[LAK on r²SCAN geometries] am-InGaZnO4, Zn atom (neighbours O at 1.86, 1.88 and 1.98 Å; nearest metal Zn at 2.89 Å; 2.18 Å from the defect) at an O vacancy (charge +1; the missing O was bonded to 2 In, 1 Ga and 1 Zn; nearest metals Zn at 2.2 Å, In at 2.2 Å, In at 2.4 Å, Ga at 2.8 Å and Zn at 3.2 Å) (remark: not checked against measurements; a learned potential made the glass; it may ionize in a larger cell; the isotropic part lacks core polarization; this form is never the stable one in HSE06): isotropic ⁶⁷Zn hyperfine coupling = 29.4 MHz, principal ⁶⁷Zn hyperfine value (smallest in size) = 24.5 MHz, principal ⁶⁷Zn hyperfine value (middle in size) = 27.6 MHz, principal ⁶⁷Zn hyperfine value (largest in size) = 36.0 MHz